Calculated properties

YN (space group P6<sub>3</sub>/mmc); r2SCAN + SOC; intrinsic electrical conductivity divided by the relaxation time at 600 K: 0.00011 ×10¹⁸ per Ω m s; intrinsic electrical conductivity divided by the relaxation time at 900 K: 0.0072 ×10¹⁸ per Ω m s
HoBi (space group Fm-3m); r2SCAN + SOC (remark: The undoped crystal's own electrons and holes change the coefficient by 10 μV/K or more up to 10²¹ per cm³ at 300 K, up to 10²¹ at 600 K and up to 10²¹ at 900 K, and the second set's often at heavier doping and lower temperature too. Those values, of which some even have their sign reversed, hang on the overlap, and on giving electrons and holes the same relaxation time. r2SCAN can close a real gap. In the DFT code and without spin-orbit coupling, HSE06 gives these bands no gap); intrinsic electrical conductivity divided by the relaxation time at 300 K: 140 ×10¹⁸ per Ω m s; intrinsic electrical conductivity divided by the relaxation time at 600 K: 140 ×10¹⁸ per Ω m s; intrinsic electrical conductivity divided by the relaxation time at 900 K: 140 ×10¹⁸ per Ω m s
beta-WP<sub>2</sub>; r2SCAN + SOC (remark: The undoped crystal's own electrons and holes change the coefficient by 10 μV/K or more up to 10²¹ per cm³ at 300 K, up to 10²¹ at 600 K and up to 10²¹ at 900 K, and the second set's often at heavier doping and lower temperature too. Those values hang on the overlap, and on giving electrons and holes the same relaxation time. r2SCAN can close a real gap. HSE06 gives these bands no gap); undoped electrical conductivity over relaxation time along the c axis at 300 K: 140 ×10¹⁸ per Ω m s; undoped electrical conductivity over relaxation time along the c axis at 600 K: 140 ×10¹⁸ per Ω m s; undoped electrical conductivity over relaxation time along the c axis at 900 K: 140 ×10¹⁸ per Ω m s
Ag<sub>2</sub>HgSnS<sub>4</sub> (space group Pmn2<sub>1</sub>); r2SCAN + SOC (remark: The undoped crystal's own electrons and holes change the coefficient by 10 μV/K or more up to 10¹⁹ per cm³ at 600 K and up to 10¹⁹ at 900 K, and the second set's often at heavier doping and lower temperature too. Those values, of which some even have their sign reversed, hang on the gap, and on giving electrons and holes the same relaxation time. r2SCAN usually makes a gap too narrow. HSE06 gives these bands a gap of 1.04 eV); intrinsic electrical conductivity divided by the relaxation time at 300 K: 0.00093 ×10¹⁸ per Ω m s; intrinsic electrical conductivity divided by the relaxation time at 600 K: 0.099 ×10¹⁸ per Ω m s; intrinsic electrical conductivity divided by the relaxation time at 900 K: 0.59 ×10¹⁸ per Ω m s
InTe (space group R-3m); HSE06 + SOC; undoped electrical conductivity over relaxation time along the a axis at 600 K: 0.0010 ×10¹⁸ per Ω m s; undoped electrical conductivity over relaxation time along the a axis at 900 K: 0.028 ×10¹⁸ per Ω m s; undoped electrical conductivity over relaxation time along the c axis at 600 K: 0.0027 ×10¹⁸ per Ω m s; undoped electrical conductivity over relaxation time along the c axis at 900 K: 0.068 ×10¹⁸ per Ω m s
YPdAs (space group Pnma); r2SCAN + SOC (remark: The undoped crystal's own electrons and holes change the coefficient by 10 μV/K or more up to 10¹⁹ per cm³ at 300 K, up to 10²⁰ at 600 K and up to 10²⁰ at 900 K, and the second set's often at heavier doping and lower temperature too. Those values, of which some even have their sign reversed, hang on the gap, and on giving electrons and holes the same relaxation time. r2SCAN can close a real gap. HSE06 gives these bands a gap of 0.02 eV); undoped electrical conductivity over relaxation time along the c axis at 300 K: 2.3 ×10¹⁸ per Ω m s; undoped electrical conductivity over relaxation time along the c axis at 600 K: 6.4 ×10¹⁸ per Ω m s; undoped electrical conductivity over relaxation time along the c axis at 900 K: 11 ×10¹⁸ per Ω m s
hexagonal WO<sub>3</sub> (space group P6/mmm); HSE06 + SOC; undoped electrical conductivity over relaxation time along the a axis at 900 K: 0.00040 ×10¹⁸ per Ω m s; undoped electrical conductivity over relaxation time along the c axis at 900 K: 0.0012 ×10¹⁸ per Ω m s
PbS<sub>2</sub> (space group I4/mcm); HSE06 + SOC; undoped electrical conductivity over relaxation time along the a axis at 300 K: 0.0086 ×10¹⁸ per Ω m s; undoped electrical conductivity over relaxation time along the a axis at 600 K: 0.26 ×10¹⁸ per Ω m s; undoped electrical conductivity over relaxation time along the a axis at 900 K: 0.99 ×10¹⁸ per Ω m s; undoped electrical conductivity over relaxation time along the c axis at 300 K: 0.011 ×10¹⁸ per Ω m s; undoped electrical conductivity over relaxation time along the c axis at 600 K: 0.33 ×10¹⁸ per Ω m s; undoped electrical conductivity over relaxation time along the c axis at 900 K: 1.3 ×10¹⁸ per Ω m s
SrCuInS3 (space group P21/m); r2SCAN + SOC (remark: The undoped crystal's own electrons and holes change the coefficient by 10 μV/K or more up to 10¹⁸ per cm³ at 900 K, and the second set's often at heavier doping and lower temperature too. Those values hang on the gap, and on giving electrons and holes the same relaxation time. r2SCAN usually makes a gap too narrow. HSE06 gives these bands a gap of 1.67 eV); intrinsic electrical conductivity divided by the relaxation time at 600 K: 0.00057 ×10¹⁸ per Ω m s; intrinsic electrical conductivity divided by the relaxation time at 900 K: 0.021 ×10¹⁸ per Ω m s
weberite-type Ag<sub>2</sub>Te<sub>2</sub>O<sub>7</sub>; r2SCAN + SOC (remark: The undoped crystal's own electrons and holes change the coefficient by 10 μV/K or more up to 10²¹ per cm³ at 300 K, up to 10²¹ at 600 K and up to 10²¹ at 900 K, and the second set's often at heavier doping and lower temperature too. Those values, of which some even have their sign reversed, hang on the overlap, and on giving electrons and holes the same relaxation time. r2SCAN can close a real gap. HSE06 gives these bands a gap of 0.65 eV; The holes are so heavy that they may hop rather than move in bands, which the calculation assumes); intrinsic electrical conductivity divided by the relaxation time at 300 K: 5.7 ×10¹⁸ per Ω m s; intrinsic electrical conductivity divided by the relaxation time at 600 K: 12 ×10¹⁸ per Ω m s; intrinsic electrical conductivity divided by the relaxation time at 900 K: 19 ×10¹⁸ per Ω m s
YZnSn (space group P6<sub>3</sub>/mmc); HSE06 + SOC; undoped electrical conductivity over relaxation time along the a axis at 300 K: 130 ×10¹⁸ per Ω m s; undoped electrical conductivity over relaxation time along the a axis at 600 K: 130 ×10¹⁸ per Ω m s; undoped electrical conductivity over relaxation time along the a axis at 900 K: 140 ×10¹⁸ per Ω m s; undoped electrical conductivity over relaxation time along the c axis at 300 K: 70 ×10¹⁸ per Ω m s; undoped electrical conductivity over relaxation time along the c axis at 600 K: 70 ×10¹⁸ per Ω m s; undoped electrical conductivity over relaxation time along the c axis at 900 K: 71 ×10¹⁸ per Ω m s
Ba2In2O5 (space group Ima2); r2SCAN + SOC; undoped electrical conductivity over relaxation time along the a axis at 900 K: 0.00075 ×10¹⁸ per Ω m s; ratio of b-axis electrical conductivity to relaxation time at 900 K without doping: 0.00096 ×10¹⁸ per Ω m s; undoped electrical conductivity over relaxation time along the c axis at 900 K: 0.0011 ×10¹⁸ per Ω m s
Ca<sub>2</sub>Sc<sub>2</sub>Si<sub>2</sub>O (space group I4/mmm); r2SCAN + SOC (remark: The undoped crystal's own electrons and holes change the coefficient by 10 μV/K or more up to 10²⁰ per cm³ at 300 K, up to 10²⁰ at 600 K and up to 10²¹ at 900 K, and the second set's often at heavier doping and lower temperature too. Those values, of which some even have their sign reversed, hang on the overlap, and on giving electrons and holes the same relaxation time. r2SCAN can close a real gap); undoped electrical conductivity over relaxation time along the a axis at 300 K: 39 ×10¹⁸ per Ω m s; undoped electrical conductivity over relaxation time along the a axis at 600 K: 42 ×10¹⁸ per Ω m s; undoped electrical conductivity over relaxation time along the a axis at 900 K: 47 ×10¹⁸ per Ω m s; undoped electrical conductivity over relaxation time along the c axis at 300 K: 24 ×10¹⁸ per Ω m s; undoped electrical conductivity over relaxation time along the c axis at 600 K: 26 ×10¹⁸ per Ω m s; undoped electrical conductivity over relaxation time along the c axis at 900 K: 28 ×10¹⁸ per Ω m s
AgAsS (space group Pnma); r2SCAN + SOC (remark: The undoped crystal's own electrons and holes change the coefficient by 10 μV/K or more up to 10¹⁸ per cm³ at 300 K, up to 10¹⁹ at 600 K and up to 10²⁰ at 900 K, and the second set's often at heavier doping and lower temperature too. Those values, of which some even have their sign reversed, hang on the gap, and on giving electrons and holes the same relaxation time. r2SCAN usually makes a gap too narrow. HSE06 gives these bands a gap of 0.60 eV); intrinsic electrical conductivity divided by the relaxation time at 300 K: 0.24 ×10¹⁸ per Ω m s; intrinsic electrical conductivity divided by the relaxation time at 600 K: 1.7 ×10¹⁸ per Ω m s; intrinsic electrical conductivity divided by the relaxation time at 900 K: 4.4 ×10¹⁸ per Ω m s
ordered Cd<sub>0.5</sub>Zn<sub>0.5</sub>O (space group Pmn2<sub>1</sub>); HSE06 + SOC; undoped electrical conductivity over relaxation time along the a axis at 900 K: 0.00098 ×10¹⁸ per Ω m s; ratio of b-axis electrical conductivity to relaxation time at 900 K without doping: 0.0011 ×10¹⁸ per Ω m s; undoped electrical conductivity over relaxation time along the c axis at 900 K: 0.0010 ×10¹⁸ per Ω m s
BaSr<sub>2</sub>Sb<sub>2</sub> (space group P-3m1); HSE06 + SOC; undoped electrical conductivity over relaxation time along the a axis at 900 K: 0.00045 ×10¹⁸ per Ω m s; undoped electrical conductivity over relaxation time along the c axis at 900 K: 0.00068 ×10¹⁸ per Ω m s